Computed values

At the r2SCAN+rVV10 level, a slab model of the monoclinic HfO2 (100) surface (P21/c, free-standing, 6 cation layers) (1×2 surface cell, no adsorbates) (remark: not checked against measurements) shows a mean surface M–(μ_2-O) bond distance of 1.97 Å, a mean net Bader charge of surface O coordinated to 2 metal atoms of -1.22 e, a mean surface M–(μ_4-O) bond distance of 2.23 Å and a mean net Bader charge of surface O coordinated to 4 metal atoms of -1.38 e.